Compound & Space group & Method & Result \\
\hline
zircon-type NbBO4 & - & DFT-r2SCAN & electron density of states mass 8.5 m_e; effective density of conduction states at 300 K 6.2e+20 per cm³; distance to the next conduction band 0.59 eV; hole mass 2.0 m_e; hole density of states mass 3.3 m_e; effective density of valence states at 300 K 1.5e+20 per cm³ \\
In2F3 & C2/m, monoclinic & DFT-HSE06 & computed least direct gap 2.67 eV; computed band gap with spin-orbit coupling 1.71 eV \\